| Crystal | Space group | Functional | Result |
|---|---|---|---|
| C10H10Cl4OTi2 | P2_1/c, #14 | r²SCAN+rVV10 | electron density-of-states effective mass 12 m0; Nc at 300 K 1.1e+21 cm^-3; energy separation between the two lowest conduction bands 0.00 eV; effective mass of holes 3.1 m0; density of states effective mass of holes 8.6 m0; effective density of states in the valence band at 300 K 6.4e+20 cm^-3 |
| Rb3ScCr2Se6 | C2/m, #12 | r²SCAN+rVV10 | electron density-of-states effective mass 2.6 m0; Nc at 300 K 1.1e+20 cm^-3; energy of the next same-spin conduction band above the lowest conduction band 0.08 eV; energy distance to the bottom of the conduction band of opposite spin 0.40 eV; effective mass of holes 1.3 m0; density of states effective mass of holes 1.5 m0 |
| Co3Pa(BO3)4 | C2, #5 | r²SCAN+U | electron density-of-states effective mass 21 m0; Nc at 300 K 2.3e+21 cm^-3; energy of the next same-spin conduction band above the lowest conduction band 0.15 eV; effective mass of holes 7.3 m0; density of states effective mass of holes 7.3 m0; effective density of states in the valence band at 300 K 5e+20 cm^-3 |
| C9H9NO2 | P-1, #2 | r²SCAN+rVV10 | electron density-of-states effective mass 2.7 m0; Nc at 300 K 1.1e+20 cm^-3; energy separation between the two lowest conduction bands 0.45 eV; effective mass of holes 5.8 m0; density of states effective mass of holes 6.5 m0; effective density of states in the valence band at 300 K 4.1e+20 cm^-3 |
| KCeCuTe3 | Cmcm, #63 | r²SCAN+rVV10 | electron density-of-states effective mass 26 m0; Nc at 300 K 3.4e+21 cm^-3; energy separation between the two lowest conduction bands 0.00 eV; effective mass of holes 1.4 m0; density of states effective mass of holes 2.3 m0; effective density of states in the valence band at 300 K 8.8e+19 cm^-3 |
| GaICl | C2/m, #12 | r²SCAN+rVV10 | electron density-of-states effective mass 2.0 m0; Nc at 300 K 7.1e+19 cm^-3; energy separation between the two lowest conduction bands 1.00 eV; effective mass of holes 1.0 m0; density of states effective mass of holes 1.4 m0; effective density of states in the valence band at 300 K 4.2e+19 cm^-3 |
| Yb6IrO12 | R-3, #148 | r2SCAN | electron density-of-states effective mass 6.7 m0; Nc at 300 K 4.4e+20 cm^-3; energy of the next same-spin conduction band above the lowest conduction band 0.00 eV; energy distance to the bottom of the conduction band of opposite spin 3.15 eV; effective mass of holes 3.9 m0; density of states effective mass of holes 2.6 m0 |
| lithium zinc fluorosulfate | Pnma, #62 | r2SCAN | electron density-of-states effective mass 0.54 m0; Nc at 300 K 9.9e+18 cm^-3; energy separation between the two lowest conduction bands 1.41 eV; effective mass of holes 1.9 m0; density of states effective mass of holes 3.9 m0; effective density of states in the valence band at 300 K 1.9e+20 cm^-3 |
| RbCaSbBr6 | P312, #149 | r²SCAN+rVV10 | electron density-of-states effective mass 1.7 m0; Nc at 300 K 5.4e+19 cm^-3; energy separation between the two lowest conduction bands 0.30 eV; effective mass of holes 8.3 m0; density of states effective mass of holes 9.1 m0; effective density of states in the valence band at 300 K 6.9e+20 cm^-3 |
| Ca2Mn(BO3)2 | C2/m | r²SCAN+U | electron density-of-states effective mass 0.82 m0; Nc at 300 K 1.9e+19 cm^-3; energy of the next same-spin conduction band above the lowest conduction band 0.66 eV; effective mass of holes 45 m0; density of states effective mass of holes 17 m0; effective density of states in the valence band at 300 K 1.8e+21 cm^-3 |
| Y2GeO5 | P21/c | r2SCAN | electron density-of-states effective mass 0.50 m0; Nc at 300 K 8.9e+18 cm^-3; energy separation between the two lowest conduction bands 1.07 eV; effective mass of holes 3.4 m0; density of states effective mass of holes 7.2 m0; effective density of states in the valence band at 300 K 4.9e+20 cm^-3 |
| CeHBrCl | P6_3mc, #186 | r²SCAN+rVV10 | electron density-of-states effective mass 20 m0; Nc at 300 K 2.3e+21 cm^-3; energy of the next same-spin conduction band above the lowest conduction band 0.00 eV; effective mass of holes 29 m0; density of states effective mass of holes 23 m0; effective density of states in the valence band at 300 K 2.7e+21 cm^-3 |
| C17H15N3O3 | Cc, #9 | r²SCAN+rVV10 | electron density-of-states effective mass 6.2 m0; Nc at 300 K 3.9e+20 cm^-3; energy separation between the two lowest conduction bands 0.00 eV; effective mass of holes 12 m0; density of states effective mass of holes 13 m0; effective density of states in the valence band at 300 K 1.2e+21 cm^-3 |
| CuAlHfS4 | Imma, #74 | r2SCAN | electron density-of-states effective mass 0.27 m0; Nc at 300 K 3.6e+18 cm^-3; energy separation between the two lowest conduction bands 0.55 eV; effective mass of holes 0.73 m0; density of states effective mass of holes 1.0 m0; effective density of states in the valence band at 300 K 2.5e+19 cm^-3 |
| K4La3ScS8 | R-3m, #166 | r²SCAN+rVV10 | electron density-of-states effective mass 0.75 m0; Nc at 300 K 1.6e+19 cm^-3; energy separation between the two lowest conduction bands 0.15 eV; effective mass of holes 1.2 m0; density of states effective mass of holes 2.2 m0; effective density of states in the valence band at 300 K 8.3e+19 cm^-3 |
| NaZrVO5 | C2/c, #15 | r2SCAN | electron density-of-states effective mass 2.0 m0; Nc at 300 K 7.1e+19 cm^-3; energy separation between the two lowest conduction bands 0.13 eV; effective mass of holes 0.96 m0; density of states effective mass of holes 3.9 m0; effective density of states in the valence band at 300 K 1.9e+20 cm^-3 |
| La4Co3CrO12 | P-1, #2 | r²SCAN+U | electron density-of-states effective mass 1.1 m0; Nc at 300 K 3e+19 cm^-3; energy of the next same-spin conduction band above the lowest conduction band 0.08 eV; energy distance to the bottom of the conduction band of opposite spin 0.05 eV; effective mass of holes 4.3 m0; density of states effective mass of holes 3.5 m0 |
| C6H4Cl3N | P2_1, #4 | r²SCAN+rVV10 | electron density-of-states effective mass 7.9 m0; Nc at 300 K 5.6e+20 cm^-3; energy separation between the two lowest conduction bands 0.00 eV; effective mass of holes 38 m0; density of states effective mass of holes 12 m0; effective density of states in the valence band at 300 K 1.1e+21 cm^-3 |
| pseudo-hollandite TlCr5S8 | - | r2SCAN | electron density-of-states effective mass 5.6 m0; Nc at 300 K 3.3e+20 cm^-3; energy of the next same-spin conduction band above the lowest conduction band 0.01 eV; effective mass of holes 1.9 m0; density of states effective mass of holes 2.7 m0; effective density of states in the valence band at 300 K 1.1e+20 cm^-3 |
| LiDyTe2 | P-3m1 | r²SCAN+rVV10 | electron density-of-states effective mass 1.4 m0; Nc at 300 K 4e+19 cm^-3; energy separation between the two lowest conduction bands 2.44 eV; effective mass of holes 0.42 m0; density of states effective mass of holes 1.3 m0; effective density of states in the valence band at 300 K 3.8e+19 cm^-3 |
| SrMgCr(PO4)2 | P-1, #2 | r²SCAN+U | electron density-of-states effective mass 14 m0; Nc at 300 K 1.3e+21 cm^-3; energy of the next same-spin conduction band above the lowest conduction band 0.43 eV; effective mass of holes 11 m0; density of states effective mass of holes 12 m0; effective density of states in the valence band at 300 K 1e+21 cm^-3 |
| K2Pb3Cl8 | C2/m | r²SCAN+rVV10 | electron density-of-states effective mass 0.71 m0; Nc at 300 K 1.5e+19 cm^-3; energy separation between the two lowest conduction bands 0.79 eV; effective mass of holes 4.6 m0; density of states effective mass of holes 6.3 m0; effective density of states in the valence band at 300 K 3.9e+20 cm^-3 |
| TlBa2Cu2CmO7 | Pmm2, #25 | r2SCAN | electron density-of-states effective mass 2.6 m0; Nc at 300 K 1e+20 cm^-3; energy of the next same-spin conduction band above the lowest conduction band 0.00 eV; effective mass of holes 3.9 m0; density of states effective mass of holes 4.4 m0; effective density of states in the valence band at 300 K 2.3e+20 cm^-3 |
| BaMoF5 | P2_12_12_1, #19 | r²SCAN+U | electron density-of-states effective mass 3.0 m0; Nc at 300 K 1.3e+20 cm^-3; energy of the next same-spin conduction band above the lowest conduction band 0.00 eV; energy distance to the bottom of the conduction band of opposite spin 0.04 eV; effective mass of holes 10 m0; density of states effective mass of holes 9.8 m0 |